Crystal & Case & Method & Remark & Log10 of the equilibrium fractional coverage by the intact molecule, ignoring reactions (250 °C) \\
\hline
amorphous SiO2 with 4.1 OH per nm², carrying the product of O-H* + RuCpEt(CO)2 → O-Ru(C5H5)(CO)2* + C2H6 & H2 adsorbed, 1.45 nm² supercell, gas pressure 10 Pa & transition-state theory on HSE06-D3(BJ)//r2SCAN+rVV10 & not checked against measurements; one patch of a glass that a learned potential made; the precursor's own reaction is doubtful; the slab has a lower form & -7.9 \\